DFT results

According to r²SCAN+rVV10, BaAlSbS4 in P21/m has a single-crystal elastic constant C11 of 22.7 GPa, a single-crystal elastic constant C12 of 6.6 GPa, a single-crystal elastic constant C13 of 23.4 GPa, a single-crystal elastic constant C22 of 80.3 GPa, a single-crystal elastic constant C23 of 11.0 GPa and a single-crystal elastic constant C33 of 53.5 GPa. According to r²SCAN, AgAl3As2Se2 in P-4m2 has a single-crystal elastic constant C11 of 118 GPa, a single-crystal elastic constant C12 of 28.4 GPa, a single-crystal elastic constant C13 of 51.8 GPa, a single-crystal elastic constant C33 of 95.3 GPa, a single-crystal elastic constant C44 of 28.2 GPa and a single-crystal elastic constant C66 of 19.0 GPa. According to r²SCAN, La4PtSi3 in Pmm2 has a single-crystal elastic constant C44 of 30.1 GPa, a single-crystal elastic constant C55 of 18.2 GPa and a single-crystal elastic constant C66 of 45.4 GPa. According to r²SCAN, Y2Ru2In in Immm has a single-crystal elastic constant C44 of 26.2 GPa, a single-crystal elastic constant C55 of 51.5 GPa and a single-crystal elastic constant C66 of 35.3 GPa. According to r²SCAN+U, Ba2CuFe2F14 in C2/c (remark: elastically unstable) has a single-crystal elastic constant C44 of -5.9 GPa, a single-crystal elastic constant C55 of 12.0 GPa, a single-crystal elastic constant C66 of 19.4 GPa, a single-crystal elastic constant C15 of 0.1 GPa, a single-crystal elastic constant C25 of -2.1 GPa and a single-crystal elastic constant C35 of 0.3 GPa. At the r²SCAN+rVV10 level, Ga4SnSb2Se in I-42m shows a single-crystal elastic constant C11 of 82.1 GPa, a single-crystal elastic constant C12 of 40.6 GPa, a single-crystal elastic constant C13 of 38.3 GPa, a single-crystal elastic constant C33 of 81.4 GPa, a single-crystal elastic constant C44 of 39.6 GPa and a single-crystal elastic constant C66 of 42.1 GPa. At the r²SCAN level, AgC4PN4F2 in Pbcm shows a single-crystal elastic constant C11 of 9.3 GPa, a single-crystal elastic constant C12 of 7.4 GPa, a single-crystal elastic constant C13 of 12.0 GPa, a single-crystal elastic constant C22 of 22.9 GPa, a single-crystal elastic constant C23 of 14.3 GPa and a single-crystal elastic constant C33 of 23.4 GPa. At the r²SCAN level, Na2MgHf2S6 in C2/m shows a single-crystal elastic constant C44 of 19.2 GPa, a single-crystal elastic constant C55 of 21.3 GPa, a single-crystal elastic constant C66 of 42.1 GPa, a single-crystal elastic constant C15 of -5.5 GPa, a single-crystal elastic constant C25 of 3.6 GPa and a single-crystal elastic constant C35 of 0.3 GPa. At the r²SCAN level, Sr3IrC4 in C2/m shows a single-crystal elastic constant C44 of 27.6 GPa, a single-crystal elastic constant C55 of 41.1 GPa, a single-crystal elastic constant C66 of 15.1 GPa, a single-crystal elastic constant C15 of -33.3 GPa, a single-crystal elastic constant C25 of 11.5 GPa and a single-crystal elastic constant C35 of 16.7 GPa. According to r²SCAN+rVV10, BiS in Pnma has a single-crystal elastic constant C11 of 35.5 GPa, a single-crystal elastic constant C12 of 15.1 GPa, a single-crystal elastic constant C13 of 19.1 GPa, a single-crystal elastic constant C22 of 55.6 GPa, a single-crystal elastic constant C23 of 36.0 GPa and a single-crystal elastic constant C33 of 40.6 GPa. At the r²SCAN+rVV10 level, Nb2PtS6 in C2/m shows a single-crystal elastic constant C44 of 29.7 GPa, a single-crystal elastic constant C55 of 19.1 GPa, a single-crystal elastic constant C66 of 11.8 GPa, a single-crystal elastic constant C15 of 5.0 GPa, a single-crystal elastic constant C25 of 3.3 GPa and a single-crystal elastic constant C35 of 20.4 GPa. At the r²SCAN level, Hf3CN2 in P-3m1 shows a single-crystal elastic constant C11 of 511 GPa, a single-crystal elastic constant C12 of 136 GPa, a single-crystal elastic constant C13 of 155 GPa, a single-crystal elastic constant C33 of 482 GPa, a single-crystal elastic constant C44 of 201 GPa and a single-crystal elastic constant C14 of 24.7 GPa. At the r²SCAN level, Sc3Mn2PtGe3 in Amm2 shows a single-crystal elastic constant C11 of 183 GPa, a single-crystal elastic constant C12 of 58.0 GPa, a single-crystal elastic constant C13 of 84.6 GPa, a single-crystal elastic constant C22 of 178 GPa, a single-crystal elastic constant C23 of 65.6 GPa and a single-crystal elastic constant C33 of 197 GPa. At the r²SCAN level, LaPd3Zn2 in P6/mmm shows a single-crystal elastic constant C11 of 190 GPa, a single-crystal elastic constant C12 of 77.4 GPa, a single-crystal elastic constant C13 of 86.8 GPa, a single-crystal elastic constant C33 of 215 GPa and a single-crystal elastic constant C44 of 44.0 GPa. At the r²SCAN level, NbCrGaC in P-3m1 shows a single-crystal elastic constant C11 of 303 GPa, a single-crystal elastic constant C12 of 98.1 GPa, a single-crystal elastic constant C13 of 93.2 GPa, a single-crystal elastic constant C33 of 245 GPa, a single-crystal elastic constant C44 of 108 GPa and a single-crystal elastic constant C14 of -14.6 GPa. According to r²SCAN+rVV10, gamma-PdCl2 has a single-crystal elastic constant C11 of 31.6 GPa, a single-crystal elastic constant C12 of 15.4 GPa, a single-crystal elastic constant C13 of 29.1 GPa, a single-crystal elastic constant C22 of 27.0 GPa, a single-crystal elastic constant C23 of 21.6 GPa and a single-crystal elastic constant C33 of 122 GPa.